According to rev-vdW-DF2, the reaction BH3* → BH2* + H* on Rh(111) precovered with 1.3 acac per nm² (1.57 nm² cell, acac: acetylacetonate) has a B-H bond length in the transition state (breaking bond) of 2.02 Å, a ν‡ (magnitude of the imaginary frequency, fixed slab) of 212 cm-1, a net atomic Bader charges summed over the adsorbate in the transition state of 0.07 e and a ZPE correction to the forward barrier of -0.06 eV. At the rev-vdW-DF2 level, BHCl<sub>2</sub>* → BCl<sub>2</sub>* + H* on Ir(111) (remark: the saddle is mainly another motion than the bond's breaking) shows a B-H bond length in the transition state (breaking bond) of 1.22 Å, a ν‡ (magnitude of the imaginary frequency, fixed slab) of 374 cm-1, a net atomic Bader charges summed over the adsorbate in the transition state of -0.14 e and a ZPE correction to the forward barrier of -0.04 eV. At the rev-vdW-DF2 level, BH<sub>2</sub>* → BH* + H* on W(110) shows a B-H bond length in the transition state (breaking bond) of 1.79 Å, a ν‡ (magnitude of the imaginary frequency, fixed slab) of 684 cm-1, a net atomic Bader charges summed over the adsorbate in the transition state of -0.83 e and a ZPE correction to the forward barrier of -0.07 eV. According to rev-vdW-DF2, the surface reaction BH<sub>3</sub>(ads) + I(ads) → BH<sub>2</sub>(ads) + HI(ads) on Mo(321) has a B-H bond length in the transition state (breaking bond) of 3.13 Å, a forming H-I bond distance at the TS of 1.71 Å, a ν‡ (magnitude of the imaginary frequency, fixed slab) of 170 cm-1, a net atomic Bader charges summed over the adsorbate in the transition state of -0.92 e and a ZPE correction to the forward barrier of -0.14 eV.